First-principles data

1. wurtzite GaN (space group P63mc), Fe on Ga's site next to Ge on Ga's site, net spin 5 μB at charge +1 and 4 μB at charge 0: HSE06 + one-dimensional multiphonon theory (remark: other routes probably dominate; such values missed their lab check badly, and real capture can be far faster) direct nonradiative multiphonon hole capture cross section at T = 450 K, initial charge state 0 6.8e-24 cm², hole trapping coefficient at room temperature via direct multiphonon emission, trap charge state 0 prior to capture 1.4e-17 cm³/s, E<sub>a</sub>(σ<sub>p</sub>) near 300 K, q = 0 before capture 0.07 eV